First-principles data

ScRhSnAl4 (P4/mmm) by SOGGA => density of states within about 0.2 eV of the Fermi level 0.341 states/eV per atom
Sc₄ZrAg₅ (P4/mmm) by WC => density of states within about 0.2 eV of the Fermi level 0.970 states/eV per atom
Zn₃Hg₂S₄Se (I4̄m2) by v2-sregTM => mean electron mass 0.09 electron masses
PbCdTe₂ (P4/mmm) by HSE06 (remark: doubtful: it includes the strain energy of another functional's geometry) => energy of formation -0.1 eV per atom